{"formula": "the reaction Ir(CH2CHCH2)* + H* → Ir* + CH3CHCH2* on Al/Ir-terminated IrAl(110)", "xc": "optB88-vdW//rev-vdW-DF2", "remark": "this method puts whole depositions too far uphill", "ΔE of reaction with adsorbates at infinite separation [eV]": 0.78}
{"formula": "pristine monoclinic HfO2(-111)", "case": "C atom (bonded to 3 H and N; one of 4 alike) of intact adsorbed SiMe2(NMe2)2, coverage 0.76 per nm²", "xc": "HSE06 ΔSCF on r2SCAN+rVV10 geometries", "remark": "not checked against measurements; at best metastable, as a reacted form is lower", "C 1s core-level binding energy minus that of C bonded to 3 H and one N in SiMe2(NMe2)2(g) [eV]": 0.08}
{"formula": "amorphous InGaZnO4 (cooled at 3 K/ps)", "case": "Ga atom (bonded to 4 O; 3.28 Å from the defect) at interstitial H (charge -1; as H on metal; nearest metals Ga at 1.6 Å, Zn at 2.0 Å, Zn at 2.4 Å, Ga at 3.1 Å and Zn at 3.1 Å)", "xc": "HSE06 on r2SCAN geometries", "remark": "such values missed their lab check; a learned potential made the glass; usually not the lowest form at this charge; the sign means little, as η is near 1", "quadrupole interaction constant C_Q of the ⁷¹Ga nucleus [MHz]": -25.2}
{"formula": "interstitial fluorine at the commensurate interface between Al3Sc(111) and the titanium-terminated TiN(111) surface", "case": "one solute atom per 0.87 nm², matched at 1:4 surface cells, rotated by 0°, TiN strained by -3.4% and -3.4%", "xc": "r2SCAN", "remark": "not checked against measurements; an idealized interface, with no sites tried inside the TiN", "ground-state-site segregation energy from an interstitial site in bulk Al3Sc (negative if energetically favourable) [eV]": -0.73}
{"formula": "dissociation of BH2N(C(CH3)(NCH3))(CH3)* into Me-amd* and BH2* on Ir(111)", "case": "Me-amd: N,N'-dimethylacetamidinate", "xc": "RPBE//rev-vdW-DF2", "remark": "a bond is so stretched that an adsorbate may be little more than its pieces; only an estimate, as no saddle converged; further bonds break past the saddle", "intrinsic activation energy of the surface step, from the adsorbed reactant [eV]": 0.46}
{"formula": "free-standing (101) slab of tetragonal (P42/nmc) ZrO2 with 6 cation layers", "case": "indexed on a 3.6 × 3.6 × 5.2 Å cell, bare, doped with 1 Al for Zr and 1 interstitial H per 45 Å² cell, dopants in the second cation layer", "xc": "r2SCAN+rVV10", "remark": "not checked against measurements; the k-mesh can miss a band edge", "ionization potential (IP) at the face nearest the dopants [eV]": 6.90, "energy from the valence band maximum to the vacuum level at the far face [eV]": 7.16, "EEA at the dopant-side face [eV]": 2.71, "electron affinity (EA) at the face farther from the dopants [eV]": 2.96, "calculated VBM–CBM gap (counting any surface states) [eV]": 4.19}
{"formula": "beta-Si3N4", "sg": "P63/m", "case": "Hf on Si's site next to P on Si's site, charge +1, C1 but nearly Cs symmetry, atom: the defect's P, with 4 N as neighbours", "xc": "r2SCAN", "ωE (stiffest axis, all other atoms clamped) [cm⁻¹]": 667, "second-highest vibrational wavenumber from the single-atom partial Hessian (all other atoms frozen) [cm⁻¹]": 637, "Einstein wavenumber along the softest principal axis (all other atoms fixed) [cm⁻¹]": 628}
{"formula": "4H-silicon carbide", "sg": "P63mc", "case": "vacancy-nitrogen pair (Va_{Si}–N_{C}), 4H polytype, charge -1, spin 1, on the hexagonal site of C and the quasi-cubic site of Si, about Cs symmetry, nucleus: Si with 4 C at 1.82 to 1.90 Å, 1.82 Å from the atom with the most spin, mean of 2 alike, the lower in isotropic coupling's size of 2 such", "xc": "PBEsol on HSE06 geometries", "net unpaired spin inside the atomic Voronoi polyhedron [electrons]": 0.007}
{"formula": "MgF2(110) slab", "case": "reaction Mg* + 2 F* + TMEDA(g) → Mg vacancy + MgF2(TMEDA)(g) (TMEDA = tetramethylethylenediamine) at a top Mg atom (originally bonded to 5 F), 1.58 nm² cell", "xc": "r2SCAN+rVV10", "remark": "not checked against measurements", "total reaction energy per atom removed [eV]": 3.91}
{"formula": "tetragonal (P42/nmc) Hf0.5Zr0.5O2 doped with 37.5 at.% Sn (cation basis)", "case": "stress-free, one quasi-random Sn12Hf10Zr10O64 cell", "xc": "r2SCAN", "remark": "not checked against measurements; the tetragonal cell is distorted, and is tetragonal only on average; the cell is held, and may deform if free", "average ion-clamped dielectric constant ε∞": 4.63}
{"formula": "polar Pca2₁ ZrO2 containing Sr on 9.38% of cation sites together with compensating O-site vacancies on 4.69% of O sites", "case": "stress-free, one quasi-random Zr29Sr3O61 cell", "xc": "HSE06", "remark": "not checked against measurements; the polar phase is strongly distorted", "average ion-clamped dielectric constant ε∞": 4.47}
{"formula": "the gas-phase dissociative ionization e⁻ + V(OMe) → V + OCH3⁺ (rearranged) + 2 e⁻", "xc": "CCSD(T)//ωB97X-D3(BJ)", "remark": "not checked against measurements; a ground state's spin is unsure", "thermodynamic energy threshold E_thr at 0 K [eV]": 11.02}
{"formula": "hydroxylated monoclinic ZrO2(-111), with 4.5 bridging OH per nm²", "case": "reaction O-Zr(NMe2)3* + O3 → O-Zr(NMe2)2(NMeCH2-OOOH)* (oxidant's insertion; following O-H* + Zr(NMe2)4 → O-Zr(NMe2)3* + HNMe2; the grafted Zr is bonded to two O of the surface), 1.33 nm² cell", "xc": "rev-vdW-DF2//r2SCAN+rVV10", "remark": "not checked against measurements", "reaction energy from separated reactants to product [eV]": -1.97, "ΔE_rxn from the separated reactants to the product, at the most favourable site found [eV]": -2.31}
{"formula": "fluorinated wurtzite ZnO(0001), with 5.6 bridging F per nm²", "case": "surface O atom (bonded to 4 Zn; 1.7 Å below the surface's top heavy atom; one of 6 alike)", "xc": "PBEsol ΔSCF on r2SCAN+rVV10 geometries", "remark": "its lab check passed, but had no case like this; the slab has an unscreened polarization field", "vacuum-referenced O 1s core-level binding energy calibrated against one experimental peak [eV]": 536.16}
{"formula": "bare RuAl(110)", "case": "N atom (bonded to 2 C and Sn; one of 2 alike) of intact adsorbed Sn(NMe2)4, coverage 1.00 per nm²", "xc": "r2SCAN on r2SCAN+rVV10 geometries", "remark": "partly dissociated, with a bond stretched by over 18%; at best metastable, as a reacted form is lower", "ground-state q_Bader(N) [e]": -1.29, "N Bader charge (core-hole state, incl. hole charge) [e]": -1.19, "gain in QTAIM electron population of the adsorbate due to the core hole (exaggerates the charge transfer)": 0.71}
{"formula": "Y-substituted polar orthorhombic Hf0.5Zr0.5O2 with Y on 6.25% of cation sites, having compensating vacancies on 1.56% and uncompensated vacancies on 3.12% of its O sites", "case": "stress-free, one quasi-random Hf15Zr15Y2O61 cell, uniform polarization reversal with the polar and spacer layers swapping roles", "xc": "LDA", "remark": "the same calculation in r2SCAN+rVV10 missed its lab check; the saddle didn't fully converge; an electronic state is unsure; real films switch at far lower fields", "intrinsic coercive field from the maximum slope of the switching path, forward [MV/cm]": 8.4, "intrinsic coercive field for backward switching, from the steepest slope of the energy path [MV/cm]": 7.6}
{"formula": "single P dopant replacing a host atom 4.6 Å under the Ru(10-10) surface", "xc": "rev-vdW-DF2", "perpendicular height of phosphorus measured from the outermost atoms of the clean surface [Å]": -4.65, "displacement Δr of P from its nominal lattice site [Å]": 0.06, "nearest P–Ru separation [Å]": 2.60, "Bader effective charge of P [e]": -0.27, "maximal displacement magnitude among host atoms [Å]": 0.04}
{"formula": "pristine NiAl(110)", "case": "O atom (bonded to C; O-C 1.14 Å; one of 2 alike) of intact adsorbed Ni(CO)4, coverage 1.08 per nm²", "xc": "r2SCAN on r2SCAN+rVV10 geometries", "remark": "partly dissociated, with a bond stretched by over 18%; at best metastable, as a reacted form is lower", "ground-state q_Bader(O) [e]": -1.12, "O Bader charge (core-hole state, incl. hole charge) [e]": -0.72, "gain in QTAIM electron population of the adsorbate due to the core hole (exaggerates the charge transfer)": 0.89}
{"formula": "interstitial H near the interface of amorphous HfO2 on amorphous In3GaZn2O8", "case": "3.0 Å into the amorphous In3GaZn2O8 from interface 1, bonded to 1 O at charge +1, bonded to 2 O at charge -1", "xc": "HSE06", "remark": "one site in one model; the H stays a proton, with its electrons on the stack's own atoms; its depth differs with its charge", "total spin moment in charge state -1 [μB]": 0.00, "shortest bond length of the H atom, to O, charge state -1 [Å]": 1.052, "net atomic charge on the H atom from IAO population analysis, charge state -1 [e]": 0.36}
{"formula": "amorphous In-Ga-Zn oxide (In:Ga:Zn = 2:3:1)", "case": "O atom (neighbours Ga at 1.89 Å (which has 4 O), In at 2.22 Å (4 O), In at 2.27 Å (5 O), In at 2.41 Å (5 O); 3.0 Å from the defect) at an O vacancy (charge +1; the missing O was bonded to 3 In; nearest metals In at 2.0 Å, In at 2.1 Å, In at 2.5 Å, Zn at 3.4 Å and Ga at 3.5 Å)", "xc": "LAK on r2SCAN geometries", "remark": "a learned potential made the glass; this form is never the stable one in HSE06", "integrated s spin density within the atom's PAW sphere [electrons]": 0.010, "p-orbital spin population in the atom's PAW sphere [electrons]": 0.071}
{"formula": "near-interfacial germanium vacancy in a SiO2/Si0.75Ge0.25 heterostructure ((001) orientation, Si0.75Ge0.25 strained to match Si)", "case": "2.1 Å into the Si0.75Ge0.25 from interface 1, at a site bonded to 1 Ge + 3 Si", "xc": "HSE06", "remark": "one site in one model; a metastable level; the defect moves or rebonds away from this site; includes a wider rearrangement of the stack; a lower state of another sort isn't counted; this method missed its lab check", "0/-1 trap level above the Si0.75Ge0.25 valence band edge [eV]": 0.82, "E_CBM(Si0.75Ge0.25) − ε(0/-1) [eV]": 0.10, "Fermi level above the amorphous SiO2 VBM at which charge states 0 and -1 have equal formation energy [eV]": 4.56, "energy from the 0/-1 transition level up to the amorphous SiO2 CBM [eV]": 2.92}
{"formula": "a shorted capacitor of polar (Pca21) ZrO2 (001) between Pd(111) electrodes", "case": "8 cation planes thick, fcc Pd strained to fit the film, abrupt single-domain model, polarization counted from cubic fluorite, at the interface that the polarization points toward", "xc": "r2SCAN+rVV10", "remark": "not checked against measurements; the electrode is strained by up to 5.9%", "number of contacts from film O to electrode Pd, normalized by interface area [per nm²]": 7.5, "minimum distance between O in the film and Pd in the electrode [Å]": 2.22, "mean separation of film O and electrode Pd atoms in contact across the interface [Å]": 2.24, "number of contacts from film Zr to electrode Pd, normalized by interface area [per nm²]": 30.0, "minimum distance between Zr in the film and Pd in the electrode [Å]": 2.79, "mean separation of film Zr and electrode Pd atoms in contact across the interface [Å]": 3.07}
{"formula": "gaseous WCl3(OH)⁺", "case": "doublet, cation of: trichloro(hydroxo)tungsten", "xc": "ωB97X-D3(BJ)", "Hirshfeld charge q(W) [e]": 0.76, "q_Hirshfeld per Cl atom [e]": 0.06, "q_Hirshfeld(OH) [e]": 0.06, "Hirshfeld spin on W": 0.72, "integrated spin density on each Cl atom (Hirshfeld partitioning)": 0.08, "Hirshfeld spin population on the hydroxo ligand": 0.04}
{"formula": "Si–H bond cleavage in Si(SiH3)3-H (Si cluster model) by H2O in aqueous solution", "case": "3 further explicit waters, in pure water, associative path", "xc": "ωB97M-V/SMD//B3LYP-D4", "remark": "this method missed its lab check", "electronic energy of the reactant complex relative to the isolated reactants [kJ mol⁻¹]": -18.7, "electronic energy ΔE of transition state 1 (2 hydrogen transfers and Si–O bond formation) referenced to the free reactants [kJ mol⁻¹]": 81.8, "ΔEel(separated reactants → intermediate adduct) [kJ mol⁻¹]": 79.5, "electronic energy of the second transition state relative to the separated reactants (Si-H breaks and 2 H transfers) [kJ/mol]": 109.7, "electronic energy change from the isolated reactants to the product complex [kJ mol⁻¹]": -38.5}